{"formula": "AsP", "sg": "P21/m", "xc": "r²SCAN+D3(BJ)", "DOS within ~0.4 eV of EF [states/eV per atom]": 0.153}
{"formula": "MgTaRuCo", "sg": "F-43m", "case": "Ir substituting for Co, 1 in 8", "xc": "HSE06", "DOS within ~0.4 eV of EF [states/eV per atom]": 0.112}
{"formula": "K2HfNbO6", "sg": "Fm-3m", "case": "Cs substituting for K, 1 in 8", "xc": "LDA", "remark": "doubtful: it includes the strain energy of another functional's geometry", "substitutional energy [eV]": 0.79}
{"formula": "Sn5SSe4", "sg": "I4/mmm", "xc": "r2SCAN", "atomic volume [Å^3/atom]": 26.7}
{"formula": "ZrNiSi", "sg": "P63mc", "case": "(11-20) surface, 6.0 Å film", "xc": "HSE12s", "remark": "doubtful: the cells may differ in a second way, such as a distortion that only some of them made, so their differences needn't come from the stated change", "WF [eV]": 4.28}
{"formula": "MnAsS4", "sg": "C2/m", "case": "atomically thin sheet, 2 layers thick", "xc": "HSE06", "DOS within ~0.2 eV of EF [states/eV per atom]": 0.138, "spin polarisation near the Fermi level [%]": -15.94, "largest atomic spin magnetic moment [μB]": 3.160}
{"formula": "Pt2Ti2Mg(100) slab", "sg": "P4/mbm", "case": "d_slab = 3.8 Å", "xc": "PBEsol", "DOS within ~0.2 eV of EF [states/eV per atom]": 1.673}
{"formula": "Pt5Rh2Mo2(100) slab", "sg": "C2/m", "case": "d_slab = 12.4 Å", "xc": "PBEsol", "WF [eV]": 5.13}
{"formula": "AlTi3P", "sg": "Cmcm", "xc": "r2SCAN", "DOS within ~0.4 eV of EF [states/eV per atom]": 0.775, "Hill-averaged shear modulus GH [GPa]": 60.73, "VRH Young's modulus [GPa]": 155.9, "Hill-averaged Poisson ratio": 0.284, "speed of sound (longitudinal, polycrystalline) [km/s]": 7.093, "transverse sound velocity vt of the polycrystalline aggregate [km/s]": 3.897}
{"formula": "Zr5HfN6", "sg": "P-6m2", "case": "neutral Zr_Hf defect, supercell size: 48 atoms", "xc": "HSE06", "DOS within ~0.4 eV of EF [states/eV per atom]": 0.196}
{"formula": "Ni3V", "sg": "P6_3/mmc", "xc": "r²SCAN-L", "DOS within ~0.2 eV of EF [states/eV per atom]": 0.860}
{"formula": "FeMgF4", "sg": "C2/c", "xc": "PBEsol", "atomic volume [Å^3/atom]": 11.2}